formula	symmetry	case	method	remark	theoretical VBM–CBM gap [eV]	lab value
tetragonal LiAgSn2Te2F2	P-4m2	-	HSE	-	1.15	-
trigonal ZrSnS2Se2	P3m1	biaxially strained by -1.2% in the (0001) plane	DFT-LDA	-	0.30	-
orthorhombic HfSi3C4	Amm2	ordered Amm2 structure	evGW0@r2SCAN	-	1.56	-
rhombohedral Zn3TlInSe6	R3	-	r²SCAN	-	0.86	-
tetragonal RbCd2Zn2As3	P-4m2	at the lattice parameters of RbMg2Zn2As3	HSE	-	1.07	-
rhombohedral YbOCl	R-3m	-3% uniaxial deformation along [11-20], cell otherwise fixed	HSE06+D3	4f levels left out	6.09	-
Sn7C	Pm	-	HSE	-	0.00	-
tetragonal LiAgScAlS4	I-4	at the lattice parameters of LiAgAlGaS4	DD-r2SCANH	-	4.15	-
trigonal Cu2Al3	P-3m1	biaxially strained by +0.8% in the (10-10) plane	r²SCAN	-	0.00	-
tetragonal IrPtNi3Al5	P4mm	biaxially strained by +2.4% in the (001) plane	HSE	-	0.00	-
trigonal ordered Ta0.5Nb0.5SnSe3Te	P3m1	-	HSE	-	0.00	-
orthorhombic Ta3Nb2Fe	Cmmm	ferromagnetic (010) planes stacked antiferromagnetically	GGA-PBEsol	-	0.00	-
cubic CrCu7	Fm-3m	-	HSE	-	0.00	-
cubic Li2AgIn	F-43m	-	LAK	-	0.00	-
chalcopyrite AgGaTe2	-	under an applied pressure of 2 GPa	CAM-B3LYP	-	3.62	AgGaTe2 (chalcopyrite, I-42d) at ambient pressure: band gap 1.32 eV (direct)
CsBH2F2	P-4m2	Pmm2 order with 67% unlike pairs	optB88-vdW	-	4.74	-